Computed values

When F⁻-induced Ta–O bond scission in the Ta2O5 model cluster TaO(OH)2-OTaO(OH)2 in water (with 4 extra explicit water molecules and 1 M etchant, route where the new group first attaches to the metal) is calculated with ωB97M-V/C-PCM//B3LYP-D4 (remark: this method missed its lab check; the change with temperature is unreliable; the metal has fewer neighbors than in many solids, so may react far more easily than its film; the metal may hold too few waters; ωB97M-V's barriers on metals are below measured ones; forms with a further bridge, which can be much lower, were left out), the log10 of the Eyring rate constant per bond (s⁻¹) at 80 °C and 1 M etchant is 2.2. When the reaction of the H2F3⁻ anion with Si(CH2SiH3)(OH)2–NHSiH3 (model compound for SiCN) that cleaves the Si–N linkage in water (3 extra explicit H2O, [etchant] = 1 M, associative pathway) is calculated with PBE0-D3(BJ)/SMD//B3LYP-D4 (remark: this method missed its lab check; the change with temperature is unreliable; ωB97M-V's Si-N barriers are far below those from measured etch rates), the log10 of the Eyring rate constant per bond (s⁻¹) at 80 °C and 1 M etchant is 2.3.